Computed values

r²SCAN+SOC run on Pt3Au2 (P-3m1), Ag substituting for Au, 1 in 14 (remark: doubtful: it includes the strain energy of another functional's geometry) finished: substitution energy = -0.25 eV
DFT-r2SCAN run on titanium vanadium chromium carbide Ti3V2CrC6 (C2/m), scandium on the titanium site (site 1 of 2), 1/6 substitution (remark: doubtful: it includes the strain energy of another functional's geometry) finished: substitution energy = 0.37 eV
optB88-vdW run on Ba4SbSe2Br (I4/mmm), phosphorus on the selenium site, 1/8 substitution finished: substitution energy = 2.68 eV
TM run on stannite Cu2ZnSiTe4 (I-42m), Na substituting for Cu, 1 in 10 (remark: doubtful: it includes the strain energy of another functional's geometry) finished: substitution energy = -0.80 eV
rMS-RPBEl run on rock-salt InP (Fm-3m), Pt substituting for In, 1 in 16 (remark: doubtful: it includes the strain energy of another functional's geometry) finished: substitution energy = -1.02 eV
AM05 run on rhombohedral LiNbO3 (R3c), silver on the lithium site, 1/8 substitution (remark: doubtful: it includes the strain energy of another functional's geometry) finished: substitution energy = 4.05 eV
r²SCAN+rVV10 run on double perovskite Sr2AlTaO6 (Fm-3m), sodium on the strontium site, 1/8 substitution finished: substitution energy = 5.03 eV
PET-MAD-S 1.6 (machine-learned potential) run on Rb2Po3 (Cc), cesium on the rubidium site (site 2 of 2), 1/12 substitution finished: substitution energy = -0.06 eV
PET-OMat-S (machine-learned potential) run on AlB2-type TaB2, tellurium on the boron site, 1/16 substitution finished: substitution energy = 10.16 eV
DFT-r2SCAN run on Ga3Al4As2Sb5 (P1), indium on the aluminum site (site 3 of 4), 1/8 substitution finished: substitution energy = 0.26 eV
SevenNet-l3i5 (machine-learned potential) run on InGa4P2Sb3 (Cm), arsenic on the antimony site (next to 2 Ga and 2 In), 1/9 substitution finished: substitution energy = -0.47 eV
rev-vdW-DF2 run on SrSc2Te4 (P21/m), Ba substituting for Sr, 1 in 4 (remark: doubtful: it includes the strain energy of another functional's geometry) finished: substitution energy = -0.17 eV